* Pbca HfO2(001) on P4/nmm BaHBr(001): r2SCAN+rVV10 with HSE06 band edges band offset VBM(film) − VBM(substrate) -2.27 eV, band offset CBM(film) − CBM(substrate) -0.342 eV